Computed values

compound; space group; theory; result
CaRuCoSi2; I-4m2; PBEsol; bulk modulus 126 GPa
BeS; P-3m1, trigonal; HSE06+BSE; "binding energy of the lowest direct exciton 0.690 eV; energy of the lowest bright exciton 5.265 eV; refractive index at 589 nm with excitons 2.319"
SrCaZnTeO6; Cm; HSEsol+SOC; calculated band gap 4.00 eV
LiClF2; P63/mmc; r2SCAN; mean electron effective mass 0.95 electron masses